Calculated properties

With r2SCAN ΔSCF on r2SCAN+rVV10 geometries, we obtain for a surface Ga atom (bonded to 3 O, and to F of the adsorbate; 1.7 Å below the adsorbate-free surface's top heavy atom; one of 2 alike) beside reacted NF3 (split into NO (with O from the slab, on O), F (on In and Zn) and 2 × F (on Ga)) on pristine am-InGaZnO4 surface (0.86 nm⁻² coverage) (remark: its lab check passed, but had no case like this; one small patch, and a learned potential made the glass; other products may be lower) an EB(Ga 2p3/2) − EB(substrate Ga 2p3/2) of -0.12 eV, an initial-state contribution to the Ga 2p3/2 core-level shift relative to the substrate peak of -0.61 eV and a final-state component of the Ga 2p3/2 CLS (referenced to the substrate line) of 0.49 eV.